First-principles data

crystal, case, theory, remark, ⁶⁷Zn C_Q [MHz]
melt-quenched amorphous InGaZnO4 (quench rate 270 K/ps), "Zn atom (bonded to 4 O at 1.90 to 2.07 Å), no defects, quench #1", LAK on r2SCAN geometries, such values missed their lab check; a learned potential made the glass, -24.8